tetragonal FeNi(100) on cubic Mg₂Sn(110), lattice match 2
functional: r2SCAN+rVV10
remark: this method failed a lab check: work of separation
work of separation: 2.53 J/m²

cubic MgSe(100) contacted by hexagonal Ru(0001), lattice match 2
functional: r2SCAN+rVV10 with HSE06 band edges
remark: this method failed a lab check: a barrier's change between two metals on one substrate
electron barrier: 0.245 eV
hole barrier: 2.29 eV

ZrFe4Si2 (Pnnm)
functional: r²SCAN
magnetic moment: 1.33 μB/atom

film of Pt₂Ge on InAlAs₂(110)
functional: r²SCAN
interface energy: 0.358 J/m²

Bi4Ge3O12 (I-43d)
functional: r²SCAN
magnetic moment: 0.00 μB/atom

Fe5Ni (P-3m1)
functional: r²SCAN
density: 8.06 g/cm³
energy above competing phases: 9 meV/atom
cohesive energy: 4.71 eV/atom
states at Fermi level: 0.41 per eV per atom

amorphous SiO2/HfO2 with an oxide layer of 50% Lu and 50% Zr
functional: r²SCAN
remark: a learned potential made the glass
threshold shift: -0.184 V
added thickness: 2.58 Å
energy per cation from its crystalline oxide: 0.281 eV

tetragonal Si₃Ge(110) [diamond structure (100)] contacted by tetragonal ZrH₂(101), lattice match 4
functional: r2SCAN+rVV10 with HSE06 band edges
remark: this method failed a lab check: a barrier's change between two metals on one substrate
electron barrier: 0.310 eV
hole barrier: 0.515 eV

hexagonal WSe₂(0001) on rhombohedral Bi₂Te₂S(0001)
functional: r2SCAN+rVV10
work of separation: 0.274 J/m²
shortest distance across: 3.67 Å
interface dipole: 0.00695 eV

F-43m BN(100) on Pm-3m BaSnO3(100)
functional: r2SCAN+rVV10
work of separation: 2.73 J/m²
shortest distance across: 1.37 Å
interface dipole: 0.360 eV

CuCdAlTe₃ (Cm)
functional: a fit to the RPA's screening (on r2SCAN's bands)
inverse range of the screening: 1.15 Å⁻¹

amorphous SiO₂ covered by Tc₃Ta
functional: r2SCAN with HSE06 band edges
remark: a learned potential made the glass; doubtful
hole barrier: 5.11 eV

body-centered cubic W(100) on rock-salt NbN(100)
functional: r2SCAN+rVV10
work of separation: 6.63 J/m²
shortest distance across: 2.11 Å
contact potential: 0.943 eV

Im-3m Cr(100) on Pm-3m BaNbO3(100)
functional: r2SCAN+rVV10
work of separation: 3.80 J/m²
shortest distance across: 1.96 Å
contact potential: 1.33 eV

tetragonal TiAl₃(112) on trigonal CaSb₂O₆(101̄2)
functional: r2SCAN+rVV10
shortest distance across: 1.67 Å
interface dipole: -0.368 eV

tetragonal Sn(110) on cubic HoTl(110), lattice match 2
functional: r2SCAN+rVV10
work of separation: 1.72 J/m²
shortest distance across: 3.07 Å
contact potential: 0.692 eV

Cmcm InVO4(010) on R-3m KPrO2(0001)
functional: r2SCAN+rVV10 with HSE06 band edges
remark: 4f levels left out
valence offset (film less substrate): -3.58 eV
conduction offset (film less substrate): -3.96 eV

cubic BaNbO₃(110) on tetragonal CuInSe₂(110)
functional: r2SCAN+rVV10
remark: this method failed a lab check: work of separation
work of separation: 1.14 J/m²

CrVO4-type InVO₄(010) on monoclinic Y₂SiO₅(201̄)
functional: r2SCAN+rVV10
work of separation: 1.45 J/m²
shortest distance across: 1.73 Å
interface dipole: 1.81 eV

In₀.₉₃₇₅Ga₀.₀₆₂₅As₀.₉₃₇₅Sb₀.₀₆₂₅–In₀.₉₃₇₅Al₀.₀₆₂₅As₀.₈₁₂₅Sb₀.₁₈₇₅ heterointerface on InAs(001)
functional: HSE06 + spin-orbit coupling
electron barrier from the first layer into the second: 0.142 eV
hole barrier from the first layer into the second: -0.0994 eV
calculated first layer's gap: 0.202 eV
calculated second layer's gap: 0.244 eV

orthorhombic LiB₃O₅(100) on InSe(0001) [P6₃/mmc]
functional: r2SCAN+rVV10
work of separation: 0.172 J/m²
shortest distance across: 2.75 Å
interface dipole: -0.108 eV

interface between Rh(001) and rutile-structured GeO₂(100)
functional: r2SCAN+rVV10
spacing: 1.56 Å

monoclinic NdCuS₂(001) contacted by fcc Cu(110)
functional: r2SCAN+rVV10 with HSE06 band edges
remark: this method failed a lab check: a barrier's change between two metals on one substrate; 4f levels left out
electron barrier: 0.576 eV
hole barrier: 1.49 eV

orthorhombic Rb₂ZnCl₄(010) contacted by orthorhombic CuSe₂(010)
functional: r2SCAN+rVV10 with HSE06 band edges
remark: this method failed a lab check: a barrier's change between two metals on one substrate
electron barrier: 3.07 eV
hole barrier: 2.89 eV